Simulation summary

Task: estimate the r2SCAN ΔSCF on r2SCAN+rVV10 geometries result for a C atom (in C9H16HfN2; bonded to H, 2 C and Hf; one of 5 alike) of the adsorbed product of the step O-Hf(C5H5)(NMe2)2* + H → O-Hf(C5H5)(NMe2)(NMeCH2)* + H2 (earlier: HfCp(NMe2)3 binds at O-H and loses NMe2 as HNMe2) on SiO2(101) (α-cristobalite, single SiOH: 4.9 nm⁻²) (surface concentration Γ = 0.61 nm⁻²) (remark: its lab check passed, but had no case like this; the product may have lower forms).
Answer: C 1s BE (vs. E_vac of the adsorbate-free surface, one-point calibration to experiment) 290.15 eV

Task: estimate the r2SCAN+rVV10 result for the reaction La(py)2* + 3 F* → La vacancy + LaF3(py)2(g) (py = pyridine) at a top La atom (originally bonded to 9 F) on LaF3(0001) (1.33 nm² cell) (remark: not checked against measurements; a state may be metastable).
Answer: E_des of the etch product 5.24 eV

Task: estimate the scalar-relativistic r2SCAN result for an isolated Ne⁰–Ni⁰ atom pair (lowest state found, φ defined by V(r) = (Z_1Z_2e²/4πε_0r)φ(r)) (remark: not checked against measurements).
Answer: Coulomb screening function at an internuclear distance of 0.15 Å 0.355, Coulomb screening function at an internuclear distance of 0.2 Å 0.269, Coulomb screening function at an internuclear distance of 0.25 Å 0.211, Coulomb screening function at an internuclear distance of 0.3 Å 0.171, Coulomb screening function at an internuclear distance of 0.35 Å 0.135 and Coulomb screening function at an internuclear distance of 0.4 Å 0.105

Task: estimate the ωB97M(2)//PBE0-D3(BJ) result for the gas-phase reaction Sr(thd)2 → Sr(thd) + thd (thd: 2,2,6,6-tetramethyl-3,5-heptanedionato) (remark: not checked against measurements).
Answer: ΔH_diss(298 K) of the bond 491.4 kJ mol⁻¹

Q: What does rev-vdW-DF2 give for substitutional Zn on the B site next to V_N in suspended monolayer h-BN (remark: the conduction band edge is a weakly bound state; such values missed their lab check)?
A: The (1−/0) level's depth below the conduction band minimum is 0.38 eV.

Q: What does TASK give for missing O atom with H added, near the boundary of amorphous HfO2 on amorphous In3GaZn2O8 (at a depth of 5.1 Å in amorphous HfO2 from interface 1) (remark: one site in one model; shallow levels aren't counted; the passivant doesn't stay bonded at the defect)?
A: The stable charge state at the a-In3GaZn2O8 VBM is 3 e and the thermodynamically stable charge state for EF at the a-In3GaZn2O8 CBM is 1 e.

Task: estimate the HSE06 on r2SCAN geometries result for an O atom (bonded to 3 In and 1 Ga; 3.85 Å from the defect) at an O vacancy holding one H (charge +1; as H on metal; the missing O was bonded to 2 In and 1 Ga; nearest metals Ga at 1.9 Å, In at 2.0 Å, In at 2.1 Å, Ga at 3.4 Å and In at 3.6 Å) in amorphous indium-gallium oxide (2:1 In:Ga) (remark: such values missed their lab check; a learned potential made the glass).
Answer: C_Q(¹⁷O) -1.72 MHz

Q: What does DFT (r2SCAN) give for an In atom (with a share of the trapped electrons; neighbours O at 2.13, 2.14 and 2.19 Å; nearest metal In at 3.00 Å; 2.39 Å from the defect) at interstitial H (charge -1; as a hydroxyl; nearest metals In at 2.4 Å, In at 2.5 Å, In at 2.6 Å, In at 2.7 Å and In at 2.9 Å) in amorphous multicomponent oxide with In, Ga and Zn cations in a mole ratio of 10:1:1 (remark: such values missed their lab check, which had only other elements; a learned potential made the glass; the structure isn't a minimum in HSE06; it may ionize in a larger cell; metals trap two of the electrons, and in HSE06 such forms are almost never as stable as charge +1; includes a lasting rearrangement of the glass; the sign means little, as η is near 1)?
A: The ¹¹⁵In quadrupolar coupling constant C_Q is 278 MHz and the asymmetry parameter of the nuclear quadrupole interaction is 0.90.